Calculated properties

Task: estimate the at 2090 nm, r2SCAN carried to HSE06's gap by Miller's rule result for trigonal KGeSiH (No. 156) (wavelength: 2090).
Answer: largest phase-matched effective d at 2090 nm 12.95 pm/V, phase-matched d²/n³ at 2090 nm 6.55 pm²/V², powder's d at 2090 nm 11.85 pm/V and largest d for like polarisations at 2090 nm 16.11 pm/V